Computed values

transition-state theory on r²SCAN+rVV10 run on Si0.5Ge0.5(100)-(2×1), with one Cl on each dimer atom, etch step (*Ge)(*Si)GeCl2 + HCl(g) → (*Si)GeCl3 + *GeH (HCl breaking the Ge-Ge back bond; once the site has reacted with 1 Cl2), at the Ge that starts bonded to Cl at 2.18, Cl at 2.27, Si at 2.44 and Ge at 2.52 Å, whose 2.52 Å bond breaks, 1.22 nm² cell (remark: this method missed its lab check on barriers; includes the strain of a crowded layer; one random arrangement of the alloy) finished: log10 of the rate of crossing the barrier in s⁻¹ (from the gas at 1 Torr, per free site, 25 °C) = -19.1, log10 of the rate of crossing the barrier in s⁻¹ (from the gas at 1 Torr, per free site, 250 °C) = -9.4, log10 of the rate of crossing the barrier in s⁻¹ (from the gas at 1 Torr, per free site, 600 °C) = -4.1, log10 of the rate constant of crossing the barrier in s⁻¹ (from the adsorbed state, 25 °C) = -12.8, log10 of the rate constant of crossing the barrier in s⁻¹ (from the adsorbed state, 250 °C) = -2.2
transition-state theory on HSE06-D3(BJ)//r²SCAN+rVV10 run on hydroxylated α-cristobalite SiO₂(101) with 4.9 single silanols per nm², reaction O-SiH(NMe2)2* + N2O → O-Si(NMe2)2(OH)* + N2 (oxidant's insertion; following O-H* + SiH(NMe2)3 → O-SiH(NMe2)2* + HNMe2; the grafted Si is bonded to one O of the surface), 1.63 nm² slab cell (remark: not checked against measurements) finished: log10 of the rate of crossing the barrier in s⁻¹ (from the gas at 1 Torr, per free site, 100 °C) = -22.3, log10 of the rate of crossing the barrier in s⁻¹ (from the gas at 1 Torr, per free site, 200 °C) = -16.9, log10 of the rate of crossing the barrier in s⁻¹ (from the gas at 1 Torr, per free site, 300 °C) = -13.3, log10 of the rate of crossing the barrier in s⁻¹ (from the gas at 1 Torr, per free site, 400 °C) = -10.8, log10 of the rate constant of crossing the barrier in s⁻¹ (from the adsorbed state, 100 °C) = -16.5, log10 of the rate constant of crossing the barrier in s⁻¹ (from the adsorbed state, 200 °C) = -10.3
transition-state theory on r²SCAN+rVV10 run on mono-H-terminated Si(111), one H per top-layer Si, etch step (*Si)3SiF + H2O(g) → (*Si)2SiF(OH) + *SiH (H2O breaking the Si-Si back bond), lateral cell area of 1.15 nm² (remark: this method missed its lab check on barriers) finished: log10 of the rate of crossing the barrier in s⁻¹ (from the gas at 1 Torr, per free site, 25 °C) = -20.5, log10 of the rate of crossing the barrier in s⁻¹ (from the gas at 1 Torr, per free site, 250 °C) = -10.8, log10 of the rate of crossing the barrier in s⁻¹ (from the gas at 1 Torr, per free site, 600 °C) = -5.4, log10 of the rate constant of crossing the barrier in s⁻¹ (from the adsorbed state, 25 °C) = -14.4, log10 of the rate constant of crossing the barrier in s⁻¹ (from the adsorbed state, 250 °C) = -3.7
transition-state theory on rev-vdW-DF2//r²SCAN+rVV10 run on clean Ge(001)-2×1, reaction SiH3Cl(g) → SiH2Cl* + H* (dissociative adsorption) at the two atoms of one dimer (bare Ge and bare Ge), 2.56 nm² cell (remark: r2SCAN+rVV10 missed its lab check on barriers) finished: log10 of the rate of crossing the barrier in s⁻¹ (from the gas at 1 Torr, per free site, 300 °C) = -0.6, log10 of the rate of crossing the barrier in s⁻¹ (from the gas at 1 Torr, per free site, 400 °C) = -0.2, log10 of the rate of crossing the barrier in s⁻¹ (from the gas at 1 Torr, per free site, 500 °C) = 0.1, log10 of the rate constant of crossing the barrier in s⁻¹ (from the adsorbed state, 300 °C) = 7.7, log10 of the rate constant of crossing the barrier in s⁻¹ (from the adsorbed state, 400 °C) = 8.3, log10 of the rate constant of crossing the barrier in s⁻¹ (from the adsorbed state, 500 °C) = 8.8